DFT (r2SCAN) gives S1 Se2 Y1 in No. 63 a lowest plasma energy ħω_p over all polarisations of 0.32 eV, a solar absorptance of a flat surface of 35 %, a Q$_{LSP}$ (−ε′/ε″) at 633 nm of 4.20, a reflectivity at 633 nm of 69 % and a visible light transmission (VLT) at 10 nm film thickness of 75 %. DFT-PBEsol gives Nb2In7C in P-3m1 (wavelength: 633, thickness: 10) a lowest plasma energy ħω_p over all polarisations of 4.11 eV, an intermediate principal plasma energy normalized to the largest of 1, a reflectivity at 633 nm of 83 %, a Q$_{LSP}$ (−ε′/ε″) at 633 nm of 1.41, a CIE L* of 93 and a redness (a*) of -1. DFT (r2SCAN) gives Ba1 K1 Nb2 O6 in No. 225 a lowest plasma energy ħω_p over all polarisations of 3.83 eV, a solar absorptance of a flat surface of 54 %, a Q$_{LSP}$ (−ε′/ε″) at 633 nm of 0.00, a reflectivity at 633 nm of 0.0 %, a visible light transmission (VLT) at 10 nm film thickness of 98 % and an absolute reflectance anisotropy between polarizations at 633 nm of 0 points. DFT-PBEsol gives Ti4AlSiC2 in P-6m2 (wavelength: 532, thickness: 10) a lowest plasma energy ħω_p over all polarisations of 2.80 eV, a reflectivity at 532 nm of 46 %, a Q$_{LSP}$ (−ε′/ε″) at 532 nm of 0.00, a CIE L* of 74, a redness (a*) of 0.00 and a b* (yellowness/blueness) of 0.00. DFT (r2SCAN) gives Ba2 Bi1 O6 Pb1 in No. 225 a lowest plasma energy ħω_p over all polarisations of 3.66 eV, a solar absorptance of a flat surface of 61 % and a visible light transmission (VLT) at 200 nm film thickness of 40 %. DFT (r2SCAN) predicts that BaCaCu2Si2 in P-3m1 has a lowest plasma energy ħω_p over all polarisations of 2.32 eV, a solar absorptance of a flat surface of 42 %, a Q$_{LSP}$ (−ε′/ε″) at 555 nm of 0.49, a reflectivity at 555 nm of 55 %, a visible light transmission (VLT) at 10 nm film thickness of 45 % and an absolute reflectance anisotropy between polarizations at 555 nm of 26 points. r2SCAN+rVV10 predicts that RbW4S8 in P-1 (wavelength: 633, thickness: 10) has a lowest plasma energy ħω_p over all polarisations of 0.09 eV, an intermediate principal plasma energy normalized to the largest of 0.14, a spectral width of the transparent region above the lowest plasmon frequency of 0.00 eV, a reflectivity at 633 nm of 23 %, a Q$_{LSP}$ (−ε′/ε″) at 633 nm of 0.00 and a CIE L* of 58. DFT (r2SCAN) gives Ta7 Ti1 in No. 139 (wavelength: 633, thickness: 10) a lowest plasma energy ħω_p over all polarisations of 5.09 eV, a reflectivity at 633 nm of 57 %, a Q$_{LSP}$ (−ε′/ε″) at 633 nm of 0.74, a CIE L* of 69, a redness (a*) of 13 and a b* (yellowness/blueness) of -1.